Crystal & Symmetry & Theory & Volume [Å³ per atom] \\
\hline
Al$_2$Ru$_3$B$_2$ & Cmmm & r2SCAN & 11.1 \\
Hg$_2$Ag$_3$Y$_3$ & P$\bar{6}$2m & r2SCAN+rVV10 & 23.4 \\